gaseous PhCN, name: benzonitrile
functional: B2GP-PLYP-D3(BJ)//ωB97X-D3(BJ)
remark: not checked against measurements
anion vertical detachment energy: 0.08 eV

gaseous MoBr2(CO)3, name: dibromotricarbonylmolybdenum
functional: ωB97M-V//ωB97X-D3(BJ)
remark: not checked against measurements; spin-contaminated
anion vertical detachment energy: 3.85 eV

gaseous GeMe3Cl, name: chlorotrimethylgermane
functional: CCSD(T)//ωB97X-D3(BJ)
remark: not checked against measurements; the ion is at best metastable
anion vertical detachment energy (the anion is in loosely held pieces): 3.40 eV

gaseous Ti(OH), name: hydroxotitanium
functional: PBE0-D3(BJ)//ωB97X-D3(BJ)
remark: not checked against measurements
anion vertical detachment energy: 0.68 eV

gaseous Ti(OEt), name: ethoxotitanium
functional: r2SCAN-D4//ωB97X-D3(BJ)
remark: not checked against measurements
anion vertical detachment energy: 0.62 eV

gaseous PGMEA, name: 1-methoxy-2-propyl acetate
functional: r2SCAN-D4//ωB97X-D3(BJ)
remark: not checked against measurements; not a one-electron transition, so may not be a spectrum's first strong band; the ion is at best metastable
anion vertical detachment energy (the anion is in loosely held pieces): 3.25 eV

gaseous AlCl2(dmae), name: dichloro(2-dimethylaminoethoxo)aluminium
functional: ωB97M-V//ωB97X-D3(BJ)
remark: not checked against measurements; the ion is at best metastable
anion vertical detachment energy: 1.38 eV

gaseous tBu, name: tert-butyl radical
functional: ωB97M-V//ωB97X-D3(BJ)
remark: not checked against measurements; the ion is at best metastable
anion vertical detachment energy: 0.33 eV